Computed values

- Sr4Hf3O10 (I4/mmm): PBEsol conduction-band effective mass 0.48 m_e
- monoclinic Sc$_4$SbTe$_4$ (C2/m, no. 12), -1% uniaxial strain along [001]: PET-OMAD-S (machine-learned potential) strain energy 0.481 meV atom⁻¹, uniaxial tensile stress (negative in compression) -0.562 GPa
- orthorhombic CaCdCu$_4$O$_6$ (Pmm2, no. 25), on the lattice of SrCaCu4O6: r2SCAN mean nearest-neighbour distance 1.987 Å, mean bond length between the Cd site and its 8 nearest neighbours 2.598 Å
- tetragonal Ti$_5$Ir$_4$Al (P4/mmm, no. 123): r²SCAN-L reflectance at 589 nm 48.41 %, refractive index n (λ = 589 nm) 3.850, k at 589 nm 2.516, refractive index n (λ = 193 nm) 1.292, k at 193 nm 2.393